12-cation-layer free-standing (100) slab of NaCl-type GaN (Fm-3m), clean surface by one-shot HSE06 on r2SCAN+rVV10 orbitals and geometries (remark: not checked against measurements) => γ_surf (mean of both faces) 1.02 J/m2, energy difference ΔE relative to the bulk P63mc wurtzite polymorph 1066.5 meV per cation, energy of the crystal that it was cut from relative to the bulk wurtzite (P63mc) phase 971.7 meV per cation